Computed values

With optB88-vdW, we obtain for Sb substituting for As (6-fold site) in As2SSe2 (C2/m) (1 in 12) (remark: doubtful: it includes the strain energy of another functional's geometry) a ΔE_sub of -0.27 eV.